Compound; Case; Method; Remark; Thermodynamically stable charge state with EF at the valence band maximum of amorphous InGa3Zn2O8 [e]; Defect charge state with the Fermi level at the conduction band edge of amorphous InGa3Zn2O8 [e]
oxygen interstitial near the heterointerface of an amorphous HfO2 film on amorphous InGa3Zn2O8; in a-HfO2, 0.1 Å from interface 2, nearest neighbours 1 In + 2 O (q = +2) and 2 Ga + 1 In + 1 Zn (q = -2); DFT-HSE06; "one site in one model; shallow levels aren't counted; the defect moves or rebonds away from this site; its depth differs with its charge"; 2; -2